Simulation summary

Compound & Case & Functional & Remark & Result \\
\hline
low-density non-crystalline InGaZnO4 (mass density 5.24 g/cm³) & O atom (neighbours Zn at 1.84 Å (which has 3 O), Ga at 1.85 Å (4 O), Zn at 1.89 Å (3 O); 2.8 Å from the defect) at an O vacancy (charge +2; the missing O was bonded to 1 In and 3 Zn; nearest metals In at 2.2 Å, Zn at 2.3 Å, Zn at 2.4 Å, Zn at 2.5 Å and Ga at 3.6 Å), broadening of 1 eV, energy axis shifted so the ZnO peak matches experiment & r²SCAN with a full core hole & such values missed their lab check; a learned potential made the glass; includes a lasting rearrangement of the glass & rising-edge energy at 0.25 Mb in the O K-edge absorption spectrum 532.15 eV; center of gravity of the O K-edge absorption from 528 to 548 eV 538.83 eV; oxygen K-edge absorption peak energy (1st of 3 peaks) 535.0 eV; absorption peak position E_peak at the O K edge (peak 2 of 3) 540.9 eV; hν at O K-edge XAS peak 3 of 3 543.5 eV \\
amorphous indium-gallium oxide (1:5 In:Ga) & mean spectrum of 8 random O atoms, melt-quench model no. 8, without defects, 1 eV smearing, energy calibration from the experimental ZnO peak position & r²SCAN with a full core hole & such values missed their lab check; a learned potential made the glass & rising-edge energy at 0.25 Mb in the O K-edge absorption spectrum 532.60 eV; center of gravity of the O K-edge absorption from 528 to 548 eV 538.81 eV; energy position E_max of the only O K-edge XAS maximum 534.6 eV \\